At the DFT (PBEsol) level, AsAu<sub>2</sub>PS<sub>8</sub> [P-4] shows a formation energy per atom of 0.02 eV/atom.

At the MACE-MPA-0 (machine-learned potential) level, HfZrSe3Te [Pm] (remark: doubtful: it includes the strain energy of another functional's geometry) shows a formation energy per atom of -1.23 eV/atom.

According to DFT (PBEsol), AgAlMg<sub>2</sub>S<sub>4</sub> [Ama2] has a formation energy per atom of -1.07 eV/atom.

At the DFT (PBEsol) level, Hf<sub>3</sub>N<sub>4</sub>Nb [C2/c] shows a formation energy per atom of -1.81 eV/atom.

At the DFT (r2SCAN) level, Mo<sub>2</sub>S<sub>4</sub>Ta [C2/m] shows a formation energy per atom of -0.84 eV/atom.

According to PET-OMAD-S (machine-learned potential), ordered Sn<sub>0.5</sub>Ge<sub>0.5</sub>Se [Fd-3m] has a formation energy per atom of -0.34 eV/atom.

At the DFT-LDA level, F<sub>4</sub>K<sub>2</sub>Ni [I4/mmm] (remark: not the ground state) shows a formation energy per atom of -2.49 eV/atom.

At the DFT (PBEsol) level, GeTaV [I4/mmm] shows a formation energy per atom of -0.15 eV/atom.

According to hybrid DFT (HSE06), VPdTe4 [Cm] (remark: doubtful: it includes the strain energy of another functional's geometry) has a formation energy per atom of -0.44 eV/atom.

According to PET-MAD-S 1.6 (machine-learned potential), Al<sub>8</sub>Ir<sub>3</sub>Pt<sub>2</sub>Rh<sub>3</sub> [Fmm2] (Fmm2-ordered, unlike-pair fraction 71%) (remark: doubtful: it relaxed to a cell whose proportions differ from the given one's by over 8%) has a formation energy per atom of -1.08 eV/atom.

According to SevenNet-l3i5 (machine-learned potential), CoNiV2Sb4 [P-3m1] has a formation energy per atom of -0.04 eV/atom.

At the DFT (r2SCAN) level, ordered Mg<sub>0.25</sub>Zn<sub>0.5</sub>Hg<sub>0.25</sub>Se [Ama2] shows a formation energy per atom of -0.84 eV/atom.